Computed values

Formula; Symmetry; System; Functional; Remark; Result
monoclinic HfO2; -; tungsten substituting for hafnium (W_Hf), charge +1, spin 1/2, about C1 symmetry, nucleus: O with 1 W at 2.05 Å and 3 Hf at 2.18 to 2.29 Å, 2.05 Å from the atom with the most spin; r2SCAN on HSE06 geometries; in a test radical the isotropic part was over 25% off the all-electron value; "¹⁷O isotropic hyperfine coupling constant -1.91 MHz; A_dip(¹⁷O) (A∥ = A_iso + 2A_dip) -3.24 MHz"
α-quartz O2Si; P3221; fluorine-hydrogen pair (F_O–H_i), charge -1, spin 1/2, about C1 symmetry, nucleus: O with 2 Si at 1.59 to 1.68 Å, 3.62 Å from the atom with the most spin; HSE06 hybrid DFT; this charge is never the stable one; "¹⁷O isotropic hyperfine coupling constant -13.1 MHz; A_dip(¹⁷O) (A∥ = A_iso + 2A_dip) -2.80 MHz; C_Q(¹⁷O) -5.52 MHz; η 0.16; Voronoi spin population of the atom 0.023 electrons; atomic s spin population ρ_s (PAW sphere) 0.002 electrons"
monoclinic Ga2O3; -; nitrogen-vacancy pair (N_O–V_O), charge 0, spin 1/2, on the O site with 3 Ga at a mean 1.91 Å and the O site with 4 Ga at a mean 2.01 Å, about Cs symmetry, nucleus: O with 3 Ga at 1.84 to 1.96 Å, 3.52 Å from the atom with the most spin, mean of 2 alike; PBEsol on HSE06 geometries; this charge is never the stable one; "¹⁷O isotropic hyperfine coupling constant -15.6 MHz; A_dip(¹⁷O) (A∥ = A_iso + 2A_dip) -1.44 MHz; C_Q(¹⁷O) 5.86 MHz; Voronoi spin population of the atom 0.014 electrons"
sapphire (Al2O3); -; germanium-vacancy pair (Ge_Al–V_O), charge -2, spin 1/2, about C1 symmetry, nucleus: O with 3 Al at 1.77 to 1.85 Å, 2.41 Å from the atom with the most spin; DD-PBE0 on HSE06 geometries; -; "¹⁷O isotropic hyperfine coupling constant -90.6 MHz; A_dip(¹⁷O) (A∥ = A_iso + 2A_dip) -13.3 MHz; C_Q(¹⁷O) 2.60 MHz; Voronoi spin population of the atom 0.094 electrons"
hafnon (HfO4Si); -; oxygen divacancy (V_O–V_O), charge -3, spin 1/2, about C1 symmetry, nucleus: O with 1 Si at 1.71 Å and 2 Hf at 2.08 to 2.17 Å, 3.76 Å from the atom with the most spin; HSE06 hybrid DFT; -; "¹⁷O isotropic hyperfine coupling constant -22.6 MHz; A_dip(¹⁷O) (A∥ = A_iso + 2A_dip) -2.60 MHz; Voronoi spin population of the atom 0.020 electrons; atomic s spin population ρ_s (PAW sphere) 0.002 electrons; l = 1 component of the spin population in the atom's PAW sphere 0.011 electrons"
wurtzite OZn; -; nickel substituting for zinc (Ni_Zn), charge +1, spin 3/2, about C3v symmetry, nucleus: O with 4 Zn at 1.95 to 1.98 Å, 4.96 Å from the atom with the most spin, mean of 6 alike; r2SCAN on HSE06 geometries; in a test radical the isotropic part was over 25% off the all-electron value; "¹⁷O isotropic hyperfine coupling constant -0.65 MHz; A_dip(¹⁷O) (A∥ = A_iso + 2A_dip) -0.51 MHz"
rutile O2Ti; P42/mnm; hydrogen-hydrogen pair (H_i–H_i), charge 0, spin 1, about C1 symmetry, nucleus: O with 3 Ti at 1.87 to 2.02 Å, 2.02 Å from the atom with the most spin, mean of 2 alike; DD-PBE0 on HSE06 geometries; -; "¹⁷O isotropic hyperfine coupling constant 2.72 MHz; A_dip(¹⁷O) (A∥ = A_iso + 2A_dip) -1.34 MHz; Voronoi spin population of the atom 0.014 electrons"
bixbyite In2O3; -; fluorine-nitrogen pair (F_O–N_O), charge +1, spin 1/2, about C1 symmetry, nucleus: O with 4 In at 2.11 to 2.26 Å, 2.91 Å from the atom with the most spin; HSE06 hybrid DFT; -; "¹⁷O isotropic hyperfine coupling constant -7.76 MHz; A_dip(¹⁷O) (A∥ = A_iso + 2A_dip) -7.09 MHz; C_Q(¹⁷O) -2.33 MHz; η 0.84; Voronoi spin population of the atom 0.037 electrons; atomic s spin population ρ_s (PAW sphere) 0.001 electrons"
GaInO4Zn; P2/m; aluminum-vacancy pair (Al_Ga–V_Zn), Ga and Zn ordered in rows, charge -1, spin 1/2, about C1 symmetry, nucleus: O with 1 Ga at 1.90 Å and 1 Zn at 1.99 Å, with the most spin; DD-PBE0 on HSE06 geometries; this charge is never the stable one; "¹⁷O isotropic hyperfine coupling constant -47.4 MHz; A_dip(¹⁷O) (A∥ = A_iso + 2A_dip) -127 MHz; C_Q(¹⁷O) -13.7 MHz; Voronoi spin population of the atom 0.851 electrons"
4H-CSi; P63mc; hydrogen-oxygen pair (H_i–O_i), 4H polytype, charge 0, spin 1/2, about C1 symmetry, nucleus: O with 1 C at 1.41 Å and 2 Si at 1.73 to 1.87 Å, part of the defect, 1.87 Å from the atom with the most spin; HSE06 hybrid DFT; this charge is never the stable one; "¹⁷O isotropic hyperfine coupling constant -62.6 MHz; A_dip(¹⁷O) (A∥ = A_iso + 2A_dip) -0.36 MHz; C_Q(¹⁷O) 9.63 MHz; η 0.54; Voronoi spin population of the atom 0.012 electrons; atomic s spin population ρ_s (PAW sphere) 0.006 electrons"
HfO4Zr; Pc; carbon-vacancy pair (C_O–V_O), polar orthorhombic phase, Hf and Zr in alternate (001) planes, charge -1, spin 1/2, on the O site with 1 Hf and 2 Zr at a mean 2.11 Å and the O site with 2 Hf and 2 Zr at a mean 2.19 Å, about C1 symmetry, nucleus: O with 2 Zr at 2.06 to 2.13 Å and 1 Hf at 2.14 Å, 2.13 Å from the atom with the most spin; HSE06 hybrid DFT; this charge is never the stable one; "¹⁷O isotropic hyperfine coupling constant -6.42 MHz; A_dip(¹⁷O) (A∥ = A_iso + 2A_dip) -2.82 MHz; C_Q(¹⁷O) 1.21 MHz; η 0.61; Voronoi spin population of the atom 0.043 electrons; atomic s spin population ρ_s (PAW sphere) 0.001 electrons"
m-O2Zr; -; titanium substituting for zirconium (Ti_Zr), charge +1, spin 1/2, about C1 symmetry, nucleus: O with 3 Zr at 2.16 to 2.24 Å and 1 Ti at 2.29 Å, 2.85 Å from the atom with the most spin; r2SCAN on HSE06 geometries; "a lower, rearranged state exists; in a test radical the isotropic part was over 25% off the all-electron value"; "¹⁷O isotropic hyperfine coupling constant -3.55 MHz; A_dip(¹⁷O) (A∥ = A_iso + 2A_dip) -3.63 MHz"